r2SCAN-D4//ωB97X-D3(BJ) run on gas-phase dissociative ionization e⁻ + GaCl2(OPh) → GaCl(OPh)⁺ (rearranged) + Cl + 2 e⁻ (remark: not checked against measurements) finished: thermochemical threshold E_th(0 K) = 11.52 eV
transition-state theory on optB88-vdW//r2SCAN+rVV10 run on amorphous TiO2 with 4.1 OH per nm², carrying the product of O-H* + MoO2Cl2 → O-MoO2Cl* + HCl, reaction MoO2Cl* + H2 → MoHOCl(OH)*, 1.46 nm² cell, gas at 10 Pa (remark: not checked against measurements; one patch of a glass that a learned potential made; the precursor's own reaction is doubtful; the product can fall back, so it assumes a further step that takes 1 s; with estimated vibrations) finished: log10(net TOF / s⁻¹) at 150 °C, without competing reactions = -17.2, log10(net TOF / s⁻¹) at 250 °C, without competing reactions = -15.2, log10(net TOF / s⁻¹) at 350 °C, without competing reactions = -14.7, log10(net TOF / s⁻¹) at 450 °C, without competing reactions = -14.4
r2SCAN+rVV10 run on bare Ru(0001) slab, C atom (in C8H24N4Ta; bonded to 3 H and N; one of 8 alike) of the adsorbed product of the step Ta(NMe2)5 → Ta(NMe2)4* + NMe2*, coverage 0.99 per nm² (remark: the product may have lower forms) finished: shortest C-H bond distance = 1.09 Å, d_max(C–H) = 1.10 Å, internuclear distance of the carbon-nitrogen bond = 1.47 Å, perpendicular height above the outermost heavy atom of the adsorbate-free substrate = 2.9 Å
transition-state theory on optB88-vdW//r2SCAN+rVV10 run on amorphous SiO2 surface bearing 4.1 OH groups per nm², reaction O-H* + MoF6 → O-MoF5* + HF at a full inhibitor layer of acetic acid (bound by AcOH + OH* → C2H3O2* + H2O; 3.4 per nm²), 1.45 nm² cell, gas at 10 Pa (remark: not checked against measurements; one patch of a glass that a learned potential made; the slab has a lower form; with estimated vibrations) finished: lg(k/s⁻¹) for the reaction starting from the adsorbed state, 400 °C = -2.4
ωB97M-V//ωB97X-D3(BJ) run on gas-phase ion-pair formation e⁻ + SiF3(OMe) → SiF2(OMe)⁺ + F⁻ + e⁻ (remark: not checked against measurements) finished: thermochemical threshold E_th(0 K) = 11.47 eV
DD-PBE0 on HSE06 geometries run on InGaZnO4 (P2/m, No. 10), O_{i}, Ga and Zn ordered in rows, charge +1, spin 1/2, about Cs symmetry, nucleus: O with 1 O at 1.31 Å, 1 Ga at 2.04 Å and 1 In at 2.31 Å, part of the defect and with the most spin (remark: the state is in doubt) finished: ¹⁷O isotropic hyperfine coupling constant = -41.9 MHz, A_dip(¹⁷O) (A∥ = A_iso + 2A_dip) = -85.4 MHz, spin-up minus spin-down electron count in the atom's Voronoi cell = 0.488 electrons
one-shot HSE06 on r2SCAN+rVV10 orbitals and geometries run on unsupported (001) slab of rutile SnO2 (space group P42/mnm) containing 16 cation layers, bare (remark: this method missed its lab check; the k-mesh can miss a band edge) finished: ionization energy (IE) from the bulk VBM to the mean vacuum level of the two faces = 7.47 eV
ωB97M-V/SMD//B3LYP-D4 run on aqueous cleavage of the Ge-Ge bond of Ge(GeH3)(OH)2-GeH3 (a cluster model of germanium) by F⁻ with NH4⁺, 3 further explicit waters, etchant at 1 mol/L, its parts already together, associative path (remark: this method missed its lab check) finished: electronic energy of the product complex relative to the isolated reactants = -20.6 kJ mol⁻¹